Calculated properties

Calculations on a (0 1 0) slab of Na$_{2}$CrF$_{4}$ in P2$_{1}$/c (slab thickness = 4.7 Å) with HSE06 yield an E$_{vac}$ − E$_{VBM}$ of 4.7 eV. Calculations on the (001) surface of Na3HoCl6 in P21/c (20.1 Å film) with PBEsol yield an E$_{vac}$ − E$_{VBM}$ of 6.4 eV. With rVV10, we obtain for a nanosheet of MnTeMoO$_{6}$ in P2$_{1}$2$_{1}$2 (2L) (remark: not the ground state) an E$_{vac}$ − E$_{VBM}$ of 6.0 eV. With r2SCAN+D3(BJ), we obtain for a nanosheet of ZrSeTe in P6$_{3}$mc (5L) an E$_{vac}$ − E$_{VBM}$ of 5.0 eV. Calculations on the (110) surface of ZnSiSb2 in I-42d (12.8 Å film) with MS1 yield an E$_{vac}$ − E$_{VBM}$ of 4.8 eV. Calculations on a (0 1 0) slab of Cs$_{4}$RhO$_{4}$ in C2/m (slab thickness = 9.9 Å) with r2SCAN+D3(BJ)-ATM yield an E$_{vac}$ − E$_{VBM}$ of 3.5 eV. Calculations on a (10$\bar{1}$0) slab of Cs$_{3}$F$_{2}$Cl in P$\bar{3}$m1 (slab thickness = 7.6 Å) with r2SCAN+rVV10 yield an E$_{vac}$ − E$_{VBM}$ of 5.7 eV. Calculations on a (10$\bar{1}$1) slab of lanthanum yttrium oxide (LaYO$_{3}$) in R$\bar{3}$ (slab thickness = 9.8 Å) with r2SCAN yield an E$_{vac}$ − E$_{VBM}$ of 4.2 eV. Calculations on a sheet of α-SnO in P4/nmm (1 layer) with r2SCAN+rVV10 yield an E$_{vac}$ − E$_{VBM}$ of 5.8 eV. Experiment gives SnO (P4/nmm) an ionisation energy of 4.65 eV (film, p-type, measured in air, photoelectron spectroscopy in air). Calculations on a (0 1 0) slab of Sr$_{2}$ZnPBi in P2$_{1}$/m (slab thickness = 8.9 Å) with r2SCAN+SOC yield an E$_{vac}$ − E$_{VBM}$ of 4.0 eV. With r2SCAN+D3(BJ), we obtain for the (001) surface of KNaZnSe2 in C2/c (10.8 Å film) an E$_{vac}$ − E$_{VBM}$ of 4.8 eV. Calculations on a (0001) slab of hexagonal lanthanum(III) bromide (slab thickness = 20.0 Å) with PBEsol yield an E$_{vac}$ − E$_{VBM}$ of 6.4 eV. Calculations on a slab model of the (100) surface of PtSiS (approximately 9 Å thick, with O on the outermost S sites) with MS-B86bl yield an E$_{vac}$ − E$_{VBM}$ of 5.1 eV. Calculations on a sheet of CuC3NH4I in P-1 (2 layers) with HISS yield an E$_{vac}$ − E$_{VBM}$ of 5.5 eV. Calculations on a slab model of the (10$\bar{1}$0) surface of barium monoxide (BaO) (approximately 8 Å thick, with Sr on the outermost Ba sites) with SCAN+rVV10 yield an E$_{vac}$ − E$_{VBM}$ of 3.4 eV. With HSE06, we obtain for a (11$\bar{2}$0) slab of Ga$_{3}$AlPAs$_{3}$ in P3m1 (slab thickness = 9.9 Å) an E$_{vac}$ − E$_{VBM}$ of 5.7 eV. With WC, we obtain for neutral antisite Al on the Na sublattice ($\mathrm{Al_{Na}}$) in a sheet of NaAlP$_{2}$Se$_{6}$ (40-site supercell) an E$_{vac}$ − E$_{VBM}$ of 4.2 eV. Calculations on the (100) surface of InPS2Se2 in C2 (5.9 Å film) with HSE12s yield an E$_{vac}$ − E$_{VBM}$ of 6.2 eV. Calculations on a (11$\bar{2}$0) slab of RbMgSbBr$_{6}$ in P312 (slab thickness = 3.5 Å) with SOGGA (remark: doubtful: the cell's symmetry or starting geometry may have kept it from a lower structure) yield an E$_{vac}$ − E$_{VBM}$ of 6.3 eV. With r2SCAN, we obtain for a (1 0 0) slab of LaBS$_{3}$ in P2$_{1}$/m (slab thickness = 10.0 Å) an E$_{vac}$ − E$_{VBM}$ of 5.9 eV. Calculations on a nanosheet of Bi$_{2}$SSe$_{2}$ in R3m (1 monolayer) with LDA (remark: doubtful) yield an E$_{vac}$ − E$_{VBM}$ of 6.4 eV. With rVV10, we obtain for a nanosheet of nickel diselenide (NiSe$_{2}$) in P$\bar{3}$m1 (1 monolayer) an E$_{vac}$ − E$_{VBM}$ of 5.1 eV. Calculations on a (111) slab of cesium hexabromouranate(IV) in Fm3̄m (6.4 Å film) with HSE06 yield an E$_{vac}$ − E$_{VBM}$ of 6.3 eV. Calculations on a (1 1 0) slab of Cs$_{2}$CrF$_{6}$ in Fm$\bar{3}$m (slab thickness = 9.4 Å) with HSE06 yield an E$_{vac}$ − E$_{VBM}$ of 8.5 eV. Calculations on the (001) surface of CsAuSe3 in C2/c (10.6 Å film) with HISS yield an E$_{vac}$ − E$_{VBM}$ of 5.8 eV. Calculations on a (1 1 1) slab of vacancy-ordered double perovskite potassium hexachlorotitanate (slab thickness = 11.2 Å) with HSE06 yield an E$_{vac}$ − E$_{VBM}$ of 7.7 eV. Calculations on a nanosheet of ZrSn$_{3}$Se$_{8}$ in P2/m (2L) with HISS yield an E$_{vac}$ − E$_{VBM}$ of 6.9 eV. Calculations on a (11$\bar{2}$0) slab of InGa$_{3}$PAs$_{3}$ in R3m (slab thickness = 8.1 Å) with PBEsol yield an E$_{vac}$ − E$_{VBM}$ of 5.0 eV. Calculations on an As dopant on a Se site in a sheet of ordered GaTe$_{0.25}$Se$_{0.25}$S$_{0.5}$ (substituted fraction x = 1/4) with HSE06 (remark: doubtful) yield an E$_{vac}$ − E$_{VBM}$ of 5.9 eV. With PBEsol, we obtain for a (0 0 1) slab of RbBeF$_{3}$ in P2$_{1}$2$_{1}$2$_{1}$ (slab thickness = 12.5 Å) an E$_{vac}$ − E$_{VBM}$ of 7.4 eV. With HSE12s+SOC, we obtain for the (11-20) surface of In2Ga3PSb4 in R3m (4.3 Å film) an E$_{vac}$ − E$_{VBM}$ of 5.4 eV. Calculations on a (1 0 1) slab of Cs$_{2}$SCl$_{4}$Br$_{2}$ in I4/mmm (slab thickness = 11.9 Å) with r2SCAN yield an E$_{vac}$ − E$_{VBM}$ of 6.3 eV.